## clean Si0.75Ge0.25(001)-2×1, reaction Si2H6(g) → Si2H5* + H* (dissociative adsorption) at the two atoms of one dimer (bare Si and bare Si), 2.41 nm² cell
r2SCAN+rVV10 results
remark: one random arrangement of the alloy
transition-state interatomic distance of the Si–Si bond made in the reaction: 2.91 Å
d(H–Si) at the TS (bond formed): 1.62 Å
TS bond length of the Si–H bond that is cleaved: 1.69 Å
lower bound on ν_imag at the transition state: 137 cm-1

## pair of neutral Nb and I atoms in vacuum, lowest electronic state found, head-on collision, by centre-of-mass energy
scalar-relativistic Hartree-Fock results
remark: not checked against measurements
r_min(E = 1 eV): 2.156 Å
r_min(E = 3 eV): 2.052 Å
r_min(E = 10 eV): 1.847 Å
r_min(E = 30 eV): 1.589 Å
r_min(E = 100 eV): 1.267 Å
r_min(E = 300 eV): 0.975 Å

## α-cristobalite SiO2 (101) with silanol number αOH = 4.9 nm⁻² (single silanols), O atom (in Cl3HOW; bonded to H and W) of the adsorbed product of the step O-WCl4* + H2O → O-WCl3(OH)* + HCl (earlier: WCl5 binds at O-H and loses Cl as HCl), coverage 0.61 per nm²
r2SCAN on r2SCAN+rVV10 geometries results
remark: the product may have lower forms
ground-state q_Bader(O): -1.11 e

## gas-phase reaction Ga(NH2)(NMe2)2 → Ga(NH2)(NMe2) + NMe2
ωB97M-V//PBE0-D3(BJ) results
remark: not checked against measurements
ΔH_diss(298 K) of the bond: 309.7 kJ mol⁻¹
reaction free energy at 298 K and 1 bar: 251 kJ mol⁻¹
reaction free energy at 500 K and 1 bar: 211 kJ mol⁻¹
reaction free energy at 700 K and 1 bar: 171 kJ mol⁻¹

## amorphous TiO2 with 4.1 OH per nm², reaction O-H* + MoO2Br2 → O-MoO2Br* + HBr, 1.46 nm² cell
HSE06-D3(BJ)//r2SCAN+rVV10 results
remark: r2SCAN+rVV10 missed its lab check on barriers; a higher saddle may lie on the way; a lower path may exist; one patch of a glass that a learned potential made
activation energy Ea referenced to the adsorbed state: 0.25 eV
transition-state energy referenced to the reactants at infinite separation: -1.07 eV

## pair of neutral Mg and Ru atoms in vacuum, lowest electronic state found
scalar-relativistic r2SCAN results
energy separation of the two lowest-lying electronic configurations found at an internuclear distance of 0.2 Å: 0.30 eV
energy separation of the two lowest-lying electronic configurations found at an internuclear distance of 0.25 Å: 0.24 eV
energy separation of the two lowest-lying electronic configurations found at an internuclear distance of 0.3 Å: 0.08 eV
energy separation of the two lowest-lying electronic configurations found at an internuclear distance of 0.35 Å: 0.12 eV
energy separation of the two lowest-lying electronic configurations found at an internuclear distance of 0.4 Å: 0.42 eV
energy separation of the two lowest-lying electronic configurations found at an internuclear distance of 0.6 Å: 0.73 eV

## H-covered diamond(111), reaction CH3(g) + H* → CH4(g) (abstraction by a radical) at a surface C atom, 0.88 nm² cell
transition-state theory on ωB97M-V//r2SCAN+rVV10 with a CCSD(T) cluster correction results
remark: r2SCAN+rVV10 missed its lab check on barriers
log10(rate/s⁻¹) per free site from the gas at 1 Torr, 700 °C: 1.6
log10(rate/s⁻¹) per free site from the gas at 1 Torr, 900 °C: 2.1
log10(rate/s⁻¹) per free site from the gas at 1 Torr, 1100 °C: 2.4

## H-covered Ge(110) with one H adsorbed on each first-layer Ge atom, recoil ejection of GeH from the surface, kick along the outward normal to the group GeH as a whole, which has 3 Ge-Ge bonds to the surface and whose Ge lies 1.26 Å below the highest atom, 1.36 nm² cell at 0 K, one trajectory after a recoil of 8.827 eV
r2SCAN molecular dynamics results
restoring force on GeH at 123.99 fs: 1.33 eV/Å
restoring force on GeH at 164.19 fs: 0.37 eV/Å

## reaction AlH3* + ScI3* → AlH3I* + ScI2* on the Al/Sc-terminated Al3Sc(111) surface
optB88-vdW//rev-vdW-DF2 results
remark: the same calculation in rev-vdW-DF2 missed its lab check; the barrier may be too low, as DFT didn't follow the whole path; the top lies below the separated reactants or products
activation energy relative to the separately adsorbed reactants: 1.39 eV

## reaction Ti(N(CH3)2)2(Cp)* → Ti(N(CH3)2)(Cp)* + N(CH3)2* on Si-terminated C49-TiSi2(021) (axes a < c < b)
RPBE//rev-vdW-DF2 results
remark: the saddle has no imaginary mode on a rigid slab
ETS − EIS, with the adsorbed reactant as initial state: 0.04 eV

## Al3Zr (space group I4/mmm), interstitial Zr, D023 structure
r²SCAN results
remark: this method missed its lab check on diffusion in compounds; its lowest form is Zr on Al's site plus Al interstitial; a lower path may exist
migration energy Em (∥ c): 4.53 eV
Q∥c (formation plus migration), stoichiometric crystal at 300 °C: 8.21 eV
ETS for migration along [001], with the unreconstructed defect as the energy zero: 4.51 eV

## Si0.5Ge0.5(100)-(2×1), with one Cl on each dimer atom, etch step (*Si)2(*SiCl)GeCl + Cl2(g) → (*Si)2GeCl2 + *SiCl2 (Cl2 breaking the Ge-Si dimer bond), at a site where one Ge atom starts bonded to Cl at 2.16, Si at 2.40, Si at 2.41, Si at 2.46 Å, 1.22 nm² cell
transition-state theory on HSE06-D3(BJ)//r2SCAN+rVV10 with a ωB97M-V cluster correction results
remark: r2SCAN+rVV10 missed its lab check on barriers; a lower path may exist; one random arrangement of the alloy
log10(rate/s⁻¹) per free site, from the gas at 1 Torr and 25 °C: -28.1
log10(rate/s⁻¹) per free site, from the gas at 1 Torr and 250 °C: -15.1
log10(rate/s⁻¹) per free site, from the gas at 1 Torr and 600 °C: -8.1
log10 of the rate coefficient in s⁻¹ for crossing the activation barrier from the adsorbed state, 25 °C: -21.0
log10 of the rate coefficient in s⁻¹ for crossing the activation barrier from the adsorbed state, 250 °C: -7.1